β-Si3N4(10-10) with 4.5 NH2 and 4.5 NH per nm², surface N atom (bonded to H and Si, and to Hf of the adsorbate; donating an H bond to N; level with the adsorbate-free surface's top heavy atom) beside the adsorbed product of the step N-H* + HfCl4 → N-HfCl3* + HCl, coverage 0.76 per nm² by r2SCAN on r2SCAN+rVV10 geometries (remark: the product may have lower forms) -> Bader charge of N (ground state) -1.78 e, Bader charge of N (with the core hole, counting its charge) -1.46 e